[PBE] tetragonal BaCoNiAs2 (100) surface in I-4m2, no. 119, 8.1 Å thin film: electron work function = 3.54 eV
[r2SCAN+SOC] ThCu2Ge2, (100) film, about 8 Å thick (on the ordered crystal's own axes): electron work function = 4.11 eV
[PBE] TiGa3, (100)-oriented slab, ≈8 Å thick, Ga → Ge substitution at the outermost Ga sites: electron work function = 4.25 eV
[PBE+D4] tetragonal Na2Au (101) surface in I4/mcm, no. 140, 4.4 Å thin film: electron work function = 2.81 eV
[PBEsol] W2MoGeSi5 in Cm, (010) surface, 6.8 Å film: electron work function = 4.38 eV
[LDA] Zr in Fm-3m, (001) surface, 4.5 Å film: electron work function = 4.34 eV; vs observed: Zr (P63/mmc): work function 4.05 eV (thermionic)
[PBE] TiNiSi4 in R-3m, (11-20) surface, 3.7 Å film: electron work function = 4.33 eV
[LDA] NaMnSb in P4/nmm, (100) surface, 10.8 Å film (remark: not the ground state): electron work function = 3.41 eV
[r2SCAN] monoclinic Hf6C5 (110) surface in C2/m, no. 12, 14.1 Å thin film: electron work function = 2.93 eV
[PBEsol] MoS2, Sb_Mo defect in a sheet, site fraction 1/12: electron work function = 5.68 eV
[PBE] tetragonal NbRuCoAl (110) surface in P4mm, no. 99, 8.7 Å thin film: electron work function = 4.59 eV
[PBEsol] BaSrBi in I4/mmm, (100) surface, 7.6 Å film: electron work function = 2.55 eV
[PBEsol] monoclinic Ba2Ca5 (100) surface in C2/m, no. 12, 19.7 Å thin film: electron work function = 2.64 eV
[MS2] Ta2CAl in R-3m, (11-20) surface, 4.6 Å film: electron work function = 3.81 eV
[PBE] tetragonal RuNiAl2 (110) surface in P4/mmm, no. 123, 4.2 Å thin film: electron work function = 4.75 eV
[optB88-vdW] Hf3VSe8, As substituting for Se (next to 3 Hf) in a sheet, 12.5% As: electron work function = 5.76 eV
[PBE] hexagonal Fe3Sn (0001) surface in P6_3/mmc, no. 194, 6.4 Å thin film: electron work function = 4.57 eV
[LDA] tetragonal TiWO4 (001) surface in P-42_1m, no. 113, 11.6 Å thin film: electron work function = 4.05 eV
[PBEsol] rhombohedral CoAl (10-10) surface in R-3m, no. 166, 3.9 Å thin film: electron work function = 4.36 eV
[LDA] monoclinic ordered TiSi0.5Ge1.5 (100) surface in C2, no. 5, 4.3 Å thin film: electron work function = 4.58 eV
[PBEsol] GaAl3As4 in P-3m1, (11-20) surface, 9.3 Å film: electron work function = 5.25 eV
[LDA] MoPI in P63mc, sheet, 1 layer (remark: doubtful): electron work function = 3.70 eV
[LDA] epsilon-Ag3Sn (100) surface in Pmmn, no. 59, 7.2 Å thin film: electron work function = 4.78 eV
[PW91] orthorhombic PtNiGe2 (010) surface in Pmc2_1, no. 26, 17.9 Å thin film: electron work function = 4.54 eV